First-principles data

| crystal | space group | system | method | remark | result |
|---|---|---|---|---|---|
| H-terminated Ge(001)-(2×1) except at the reaction site | - | reaction C2H5* → H* + C2H4(g) (β-hydride elimination; the group's β H atom goes to the Ge atom that bore the alkyl) at the two atoms of one dimer (Ge-C2H5 and Ge-H), 2.56 nm² slab cell | r2SCAN+rVV10 | other bonds change too | zero-point correction to the activation barrier -0.23 eV; zero-point correction to the reaction energy (to the separated products) -0.22 eV |
| gaseous HfCl2I | - | name: dichloroiodohafnium | binary-encounter-Bethe (BEB) theory on G0W0 levels//ωB97X-D3(BJ) | not checked against measurements | peak total electron-impact ionization cross section 16.6 Å²; electron energy at the peak of the ionization cross section 62 eV |
| wurtzite AlN | P63mc | Zr on Al's site next to interstitial N, charge +1, spin 1/2, about C1 symmetry, nucleus: N with 1 N at 1.34 Å, 2 Al at 1.87 to 1.91 Å and 1 Zr at 2.16 Å, part of the defect, 1.34 Å from the atom with the most spin | r2SCAN on HSE06 geometries | the sign means little, as η is near 1 | quadrupole coupling eQVzz/h of ¹⁴N -3.04 MHz |
| amorphous In-Ga-Zn-O (In:Ga:Zn = 10:1:1) | - | O atom (bonded to 2 In and 1 Ga; 3.52 Å from the defect) at interstitial H (charge -1; as a hydroxyl; nearest metals In at 2.5 Å, In at 2.7 Å, In at 2.8 Å, Ga at 2.8 Å and Ga at 2.9 Å) | LAK on r2SCAN geometries | such values missed their lab check; a learned potential made the glass; it may ionize in a larger cell; metals trap two of the electrons, and in HSE06 such forms are almost never as stable as charge +1 | quadrupole coupling C_Q of ¹⁷O 4.54 MHz |